Calculated properties

hydroxylated (-111) surface of monoclinic HfO2 (2.3 terminal OH/nm², 2.3 bridging OH/nm², 2.3 H2O/nm²), C atom (bonded to 3 H and N; one of 8 alike) of intact adsorbed Hf(NMe2)4, at a coverage of 0.76/nm² by r2SCAN on r2SCAN+rVV10 geometries (remark: at best metastable, as a reacted form is lower; a bond of the surface opens) -> C Bader charge (ground state) 0.32 e, q_Bader(C) with the core hole (hole charge included) -0.77 e, gain in QTAIM electron population of the adsorbate due to the core hole (exaggerates the charge transfer) 0.09, difference between the highest and lowest initial-state C 1s shifts of like atoms 0.53 eV